Computed values

VO2 (space group Cmcm), (110) surface, 4.7 Å film by hybrid DFT (HSE06) → electron affinity 4.9 eV
HoOH(110) surface (space group F-43m), t_film = 5.5 Å by DFT (r2SCAN) → electron affinity 2.4 eV
VPt3S4Se4, sheet by DFT (r2SCAN) (remark: doubtful) → electron affinity 5.3 eV
Pb4CdS5(110) surface (space group I4), t_film = 6.5 Å by TM → electron affinity 2.8 eV
Cs2MnBr6(110) surface (space group Fm-3m), t_film = 11.2 Å by HISS → electron affinity 6.0 eV
BaSiF6 (space group R-3m), (11-20) surface, 7.2 Å film by HSEsol+SOC → electron affinity 1.2 eV
ordered Zr0.75Ti0.25S2 (space group R-3m), two-dimensional (2D) nanosheet, 3L by MS-PBEl → electron affinity 5.5 eV
YScIn2N4(010) surface (space group P21/m), t_film = 8.3 Å by HISS → electron affinity 3.3 eV
ordered AlP0.25As0.25Sb0.5(010) surface (space group Cm), t_film = 4.1 Å by DFT (r2SCAN) → electron affinity 3.7 eV
ordered Sn0.2Ge0.8S0.4Te0.6(11-20) surface (space group R3m), t_film = 4.1 Å by hybrid DFT (HSE06) → electron affinity 3.7 eV
CdZn3Te4 (space group R3m), (11-20) surface, 8.7 Å film by HISS → electron affinity 3.2 eV
ordered K0.5Na0.5TlO(010) surface (space group Cm), t_film = 3.5 Å by hybrid DFT (HSE06) → electron affinity 1.2 eV
Ag2MnCr2S6(010) surface (space group C2/m), t_film = 5.1 Å by HISS (remark: doubtful: the result may owe much to the strain of another method's geometry) → electron affinity 5.3 eV
KNCO(11-20) surface (space group R3m), t_film = 8.3 Å by HLE17 → electron affinity 1.6 eV
ordered PbSe0.5Te0.5(100) surface (space group I41/amd), t_film = 9.4 Å by DFT (LDA) → electron affinity 4.0 eV
Na2TiO3, (001) film, about 8 Å thick, with Li for the outermost Na by hybrid DFT (HSE06) → electron affinity 2.0 eV